Simulation summary

Compound  Space group  Case  Functional  Speed of sound (shear waves, polycrystal) [km s⁻¹]  Debye temperature from elastic constants [K]
tetragonal UAg<sub>2</sub>Si<sub>2</sub>  I4/mmm  -  PBEsol  2.430  310.6
tetragonal AuAg  I4<sub>1</sub>/amd  Fddd symmetry before relaxation  r2SCAN  1.411  183.4
cristobalite-type PNO  I2<sub>1</sub>2<sub>1</sub>2<sub>1</sub>  -  r2SCAN  4.675  658.0
tetragonal PtCo<sub>2</sub>Ni<sub>9</sub>  P4/mmm  external pressure of 4 GPa  r2SCAN  3.118  468.6
Sr2LuNbO6  C2/m  -  PBEsol  3.326  462.4
rhombohedral Pb<sub>5</sub>SSe<sub>2</sub>Te<sub>2</sub>  R3m  -  MACE-MPA-0 (machine-learned potential)  1.660  174.2
BaZnGa2Ge  C2  -  PET-OMat-S (machine-learned potential)  1.963  228.8
triclinic LiCdInTe<sub>2</sub>Se  P1  56% unlike-species pairs, P1 ordering  PBEsol  1.535  163.9